MgCoSn2 (space group Cmcm) by r2SCAN -> G-modulus 42.3 GPa, elastic modulus 109 GPa, Poisson's ratio ν 0.29, mass density 6.99 g/cm3, bulk modulus −V(∂P/∂V) 88.0 GPa, A^U 0.50
Zn2CrWO6 (space group P21/c) by r2SCAN+U shifted to the HSE06 gap -> calculated offset of the absorption onset above the band gap 0.40 eV, absorption threshold for vertical transitions at α = 10 μm⁻¹ 2.71 eV, coefficient of direct absorption for 589 nm light 5.9 per μm, η_max of an ideal 0.5 μm thick solar cell (direct transitions only) 22.6 %
hexagonal Nb₂V₃Fe (space group P6₃/mmc) by r2SCAN -> E_f -0.07 eV per atom
BaMo3(BO3)4 (space group C2) by r2SCAN+U shifted to the HSE06 gap -> calculated offset of the absorption onset above the band gap 0.13 eV, absorption threshold for vertical transitions at α = 10 μm⁻¹ 4.35 eV, coefficient of direct absorption for 589 nm light 0.50 per μm, η_max of an ideal 0.5 μm thick solar cell (direct transitions only) 16.9 %